| crystal | symmetry | system | method | remark | result |
|---|---|---|---|---|---|
| the reaction NiCp(NO)* → Ni(NO)* + (Cp)* on Si-terminated NiSi2(111) precovered with 2.6 N(CH3)2 per nm² | - | 1.15 nm² cell | harmonic transition-state theory on r2SCAN+rVV10//rev-vdW-DF2 | the same calculation in rev-vdW-DF2 missed its lab check on clean surfaces' barriers; may be too fast, as any rise to the separated fragments isn't counted | decadic logarithm of the forward rate coefficient in s⁻¹ at 200 °C 8.0; decadic logarithm of the forward rate coefficient in s⁻¹ at 300 °C 8.8; decadic logarithm of the forward rate coefficient in s⁻¹ at 400 °C 9.4; log10(reaction probability per collision from the gas) at 300 °C, site blocking by the layer ignored 0.0 |
| gaseous GeHFCl2 | - | name: dichlorofluorogermane | binary-encounter-Bethe (BEB) theory on G0W0 levels//ωB97X-D3(BJ) | not checked against measurements | total EI cross section (15 eV) 0.894 Å²; total EI cross section (20 eV) 3.28 Å²; total EI cross section (30 eV) 6.83 Å²; total EI cross section (50 eV) 9.87 Å²; total EI cross section (70 eV) 10.6 Å²; total EI cross section (100 eV) 10.4 Å² |
| hafnium dioxide (HfO₂) | Pca2₁ | Si dopant on a Hf site complexed with a Si dopant on a Hf site, charge -1, spin 1/2, about C1 symmetry, nucleus: O with 1 Si at 1.67 Å and 2 Hf at 2.05 to 2.24 Å, 1.67 Å from the atom with the most spin | HSE06 | this charge is never the stable one; the electron may be partly the host's own; the sign means little, as η is near 1 | CQ(¹⁷O) 3.61 MHz; asymmetry parameter η 0.94 |
| uncovered (110) face of molybdenum | - | band of the skeletal bend at CH bonded to two C and Ru (mixed with the bend of CH bonded to two C and Ru; skeletal bend at Ru bonded to five C and four Mo; the higher in wavenumber of 2 such; 2 modes per cell) at the reacting site after the step RuCp2 → Ru(C5H5)* + C5H5*, cell area 1.1 nm² | r2SCAN+rVV10 | not checked against measurements; the product may have lower forms | out-of-plane IR intensity per cell 0.3 km/mol |
| beta-silicon nitride | P6₃/m | Al dopant on a Si site complexed with an Al dopant on a Si site, charge -1, spin 1/2, about Cs symmetry, nucleus: Si with 4 N at 1.69 to 1.75 Å, 4.4 Å from the atom with the most spin, mean of 2 alike | PBEsol on HSE06 geometries | the isotropic part lacks core polarization | isotropic hyperfine interaction with the ²⁹Si nucleus 1.08 MHz; silicon-29 dipolar hyperfine coupling constant (A∥ − A_iso)/2 -0.12 MHz |
| 6-cation-layer free-standing (10-10) slab of hexagonal wurtzite AlN (P63mc) | - | bare 3×2 supercell of 92 Å² with 1 Lu substituting for Al, dopants in the surface cation layer | r2SCAN+rVV10 | not checked against measurements; the k-mesh can miss a band edge; 4f levels left out | E_vac − E_VBM at the surface closest to the dopants 5.01 eV; energy from the valence band maximum to the vacuum level at the far face 5.73 eV; EA (surface nearest the dopants) 2.21 eV; depth of the conduction band minimum below the vacuum level of the far face 2.93 eV; calculated bandgap (counting any surface states) 2.81 eV |
| Mn adatom on Al(110) | - | - | r2SCAN+rVV10 | - | nearest-neighbor Al distance at the saddle point of the minimum-barrier hop 2.50 angstrom; adatom height at the transition state of the easiest hop, relative to the clean surface's outermost atom 1.13 angstrom; Bader charge at the saddle point of the lowest-barrier hop -0.33 e; abs(μ_spin) on the adatom (Hirshfeld, easiest-hop saddle) 4.30 Bohr magnetons |
| AlN(10-10) surface with every topmost Al capped by one OH and every topmost N by one H | - | C atom (bonded to 3 H and Al; one of 2 alike) of intact adsorbed AlMe2Cl, surface coverage 1.08 nm⁻² | HSE06 ΔSCF on r2SCAN+rVV10 geometries | its lab check passed, but had no case like this; the surface is metastable, as it has a lower form | C 1s BE (vs. E_vac of the adsorbate-free surface, one-point calibration to experiment) 287.88 eV |
| Al₇BN₈ | Cm | Ir dopant on an Al site, ordered alloy, Wyckoff position 4b, coordinated by 4 N at an average distance of 1.90 Å | r2SCAN | - | iridium Bader net charge at a total defect charge of +3 1.47 e; iridium Bader net charge at a total defect charge of +2 1.27 e; iridium Bader net charge at a total defect charge of +1 1.02 e; iridium Bader net charge at a total defect charge of -1 0.34 e; iridium Bader net charge at a total defect charge of -2 -0.18 e; iridium Bader net charge at a total defect charge of -3 -0.69 e |
| clean InP(110) slab | - | Cl atom (bonded to In of the surface) of reacted Si2Cl6 (split into Cl5Si2 (on P) and Cl (on In)), surface coverage 0.68 nm⁻² | PBEsol ΔSCF on r2SCAN+rVV10 geometries | its lab check passed, but had no case like this; other products may be lower | Cl 2p3/2 BE (vs. E_vac of the adsorbate-free surface, one-point calibration to experiment) 202.64 eV |
| oxygen vacancy (V_O) in the vicinity of the SiO₂/GaN(1-100) interface | - | 0.7 Å into the amorphous SiO2 from interface 1, total charge 0, reaction: the O vacancy + H2 → 2 H on its cations | r2SCAN+rVV10 | one path at one site in one model; an end point may not be fully relaxed; not checked against measurements | initial-state energy relative to the isolated neutral site and gas-phase H₂ 0.17 eV |
| H-elimination step cyclo[C(CH₃)CH₂CH₂CH₂CH₂]* → cyclo[C(CH₃)CH₂CH₂CH₂CH]* + H* on a HfN(100) slab with Hf/N termination | - | - | rev-vdW-DF2 | not checked against measurements | reaction energy for separately adsorbed reactants and products 0.24 eV |
| α-aluminium oxide | R-3c | Ru interstitial, charge +3, spin 1/2, about C1 symmetry, nucleus: O with 3 Al at 1.86 to 2.11 Å and 1 Ru at 1.93 Å, 1.93 Å from the atom with the most spin | r2SCAN on HSE06 geometries | in a test radical the isotropic part was over 25% off the all-electron value | ¹⁷O A_iso -9.58 MHz; axial component of the ¹⁷O hyperfine tensor, (A∥ − A_iso)/2 -11.7 MHz |
| conversion of HF and Sn(OH)(OSnOH) to SnF(OH) and Sn(OH)₂ in an aqueous medium | - | 1 M undissociated species in pure water, implicit solvent only | r2SCAN-D4/SMD//B3LYP-D4 | checked against only a few measurements; the continuum hydrates HF too weakly | reaction Gibbs energy ΔrG at 25 °C -55.1 kJ mol⁻¹ |
| Co(CH3CH(CH2)NC(CH3)NCH(CH3)CH3) adsorbed on Co/Si-terminated CoSi(100) precovered with 15.4 Si per nm² | - | surface cell area 1.56 nm² | rev-vdW-DF2 | this method missed its lab check on clean surfaces; the surface itself rearranges; the layer rearranges into a higher form than its reference, and a lower one may exist; the layer is metastable | formation energy relative to Co(s), CH₄(g), NH₃(g) and H₂(g) 4.61 eV |
| N in place of O at the 180° domain wall on (21-30) in wurtzite ZnO | - | an IDB* with a kink every 2½ cells, whose step moves those kinks, charge -1, one defect per 89 Å² of wall | r2SCAN on r2SCAN+rVV10 geometries | not checked against measurements; uncorrected for its images' field, which can attract the wall | defect binding energy at the domain wall, where positive values favour binding 0.033 eV; abs(ΔE) between the two domains 0.000 eV |
| amorphous SiO₂ with a surface OH density of 4.1 nm⁻² | - | loss peak (mostly the O-H stretch of weakly hydrogen-bonded OH bonded to Si) in the infrared difference spectrum (after less before, reacting groups only, field normal to the surface, 20 cm-1 line width) of the step O-H* + O-MoCl4* → (O)2MoCl3* + HCl (earlier: MoCl5 binds at O-H and loses Cl as HCl), cell area 1.5 nm² | r2SCAN+rVV10 | not checked against measurements; one small patch, and a learned potential made the glass; the product may have lower forms | IR band strength lost per cell, taken as that of one line with the same peak amplitude 82 km/mol |
| a-In₂O₃ | - | O atom (bonded to 4 In; 2.83 Å from the defect) at an O vacancy holding two H (charge +2; as one H on metal and a hydroxyl; the missing O was bonded to 4 In; nearest metals In at 2.1 Å, In at 2.1 Å, In at 2.4 Å, In at 2.6 Å and In at 3.5 Å) | r2SCAN | such values missed their lab check; a learned potential made the glass | C_Q (e²qQ/h) of ¹⁷O 1.42 MHz; electric field gradient asymmetry parameter 0.52 |
| non-crystalline Ga-Zn oxide of metal composition Ga:Zn = 2:1 | - | Ga atom (with a share of the trapped electrons; neighbours O at 1.87, 1.97 and 1.98 Å; nearest metal Zn at 2.60 Å; 1.54 Å from the defect) at an O vacancy with one H 2.0 Å away (charge -1; as H on metal; the missing O was bonded to 2 Ga and 2 Zn; the metals nearest to the vacant site are Ga at 1.5 Å, Zn at 1.6 Å, Ga at 2.0 Å, Zn at 2.7 Å and Zn at 2.8 Å) | LAK ΔSCF on r2SCAN geometries | not checked against measurements; a learned potential made the glass; metals trap two of the electrons; without the cell's charged background, about 0.2 eV higher per unit of positive charge | Ga 2p core-level shift (CLS) from the mean Ga binding energy in the pristine film -0.91 eV |
| diamond cubic silicon | Fd-3m | substitutional Pt impurity complexed with a substitutional Sb impurity, charge 0, spin 1/2, about Cs symmetry, nucleus: Si with 1 Pt at 2.33 Å and 3 Si at 2.33 to 2.36 Å, 2.33 Å from the atom with the most spin | PBEsol on HSE06 geometries | - | spin density integrated over the atom's Voronoi cell 0.159 electrons |
| amorphous 4:1:1 indium-gallium-zinc oxide | - | In atom (bonded to 5 O and 1 H; to 6 O without the defect; 1.89 Å from the defect) at an O vacancy with one H 4.1 Å away (charge -1; as H on metal; the missing O was bonded to 3 In and 1 Ga; the metals nearest to the vacant site are In at 1.6 Å, In at 1.7 Å, In at 2.5 Å, In at 3.3 Å and In at 3.4 Å) | LAK on r2SCAN geometries | such values missed their lab check, which had only other elements; a learned potential made the glass; it may ionize in a larger cell; metals trap two of the electrons, and in HSE06 such forms are almost never as stable as charge +1 | C_Q(¹¹⁵In) 122 MHz |
| non-crystalline In-Ga oxide of metal composition In:Ga = 3:1 | - | O atom (bonded to 3 In; to 3 In and 1 Ga without the defect; 2.92 Å from the defect) at interstitial H (charge -1; as H on metal; nearest metals In at 1.8 Å, Ga at 2.1 Å, In at 2.7 Å, In at 2.9 Å and In at 3.3 Å) | r2SCAN | such values missed their lab check; a learned potential made the glass; usually not the lowest form at this charge | C_Q (e²qQ/h) of ¹⁷O -3.19 MHz; electric field gradient asymmetry parameter 0.42 |
| uncovered (111) face of rhodium | - | Cl atom (bonded to 3 Rh of the surface; one of 2 alike) of reacted WOCl4 (split into Cl2OW (on Rh) and 2 × Cl (on Rh)), surface coverage 1.01 nm⁻² | PBEsol ΔSCF on r2SCAN+rVV10 geometries | not checked against measurements; other products may be lower | ΔBE(Cl 2p3/2) vs. Cl bonded to W in WOCl₄(g) (adsorbate-free surface work function Φ added) -2.02 eV |
| non-crystalline In-Zn oxide of metal composition In:Zn = 1:1 | - | Zn atom (neighbours O at 1.99, 2.00 and 2.06 Å; H at 1.66 Å; nearest metal Zn at 2.91 Å; 1.66 Å from the defect) at an O vacancy with one H 2.2 Å away (charge -1; as H on metal; the missing O was bonded to 2 In and 1 Zn; the metals nearest to the vacant site are Zn at 1.7 Å, In at 1.7 Å, In at 1.9 Å, Zn at 3.1 Å and Zn at 3.5 Å) | HSE06 on r2SCAN geometries | such values missed their lab check; a learned potential made the glass; it may ionize in a larger cell; metals trap two of the electrons, and in HSE06 such forms are almost never as stable as charge +1 | C_Q (e²qQ/h) of ⁶⁷Zn 12.0 MHz; electric field gradient asymmetry parameter 0.71 |